With RPA@PBEsol, we obtain for Ni$_2$Zn in Immm (remark: doubtful: it includes the strain energy of another functional's geometry) a heat of formation of -0.13 eV per atom.

Calculations on PbSi7C2 in Imm2 with HSE06 yield a heat of formation of 0.38 eV per atom.